Formula & Symmetry & Case & Method & Remark & Frequency of the lowest phonon-scattering resonance, sharp or broad, determined from scattering phase shifts [THz] \\
\hline
3C-SiC & F-43m & K on C's site, charge +3 & PBEsol (partly with r2SCAN force constants) + T-matrix & not checked against measurements; the defect's scattering is probably a little low; a charged defect's resonance can depend on the cell's size; from a small supercell, whose images affect the defect strongly & 3.0 \\
GaInZnO$_4$ & R3m & substitutional tantalum impurity at the gallium site, ordered structure, +2 charge state & PBEsol (partly with r2SCAN force constants) + T-matrix & not checked against measurements; the defect's scattering is probably a little low; a charged defect's resonance can depend on the cell's size; the real, disordered material conducts heat much less well & 2.9 \\
C & Fd-3m & interstitial Fe, neutral, 2 unpaired electrons & r2SCAN + T-matrix & not checked against measurements; leaves out scattering by the defect's spin or reorientation & 7.4 \\
w-AlN & - & substitutional indium impurity at the aluminum site, charge-neutral & r2SCAN + T-matrix & not checked against measurements & 4.0 \\
beta-Si3N4 & P63/m & interstitial Na, charge +1 & HSE06 (partly with r2SCAN force constants) + T-matrix & not checked against measurements; the defect's scattering is probably a little low; a charged defect's resonance can depend on the cell's size; this method makes the pure crystal's conductivity far too high; rough, as an atom is too loosely held to be harmonic & 0.84 \\
zinc-blende AlAs & F-43m & B on As's site, neutral, 2 unpaired electrons & PBEsol (partly with r2SCAN force constants) + T-matrix & not checked against measurements; leaves out scattering by the defect's spin or reorientation; rough, as its electronic state depends on the k-points; sensitive to a small gap between the defect's levels & 4.0 \\
BN & F$\bar{4}$3m & phosphorus at an interstitial site, in the q = +1 charge state & HSE06 (partly with r2SCAN force constants) + T-matrix & not checked against measurements; the defect's scattering is probably a little low; a charged defect's resonance can depend on the cell's size & 6.1 \\
diamond cubic Si & - & substitutional fluorine, q = +1, with off-site relaxation of the fluorine atom & r2SCAN + T-matrix & not checked against measurements; rough, as an atom is too loosely held to be harmonic & 1.5 \\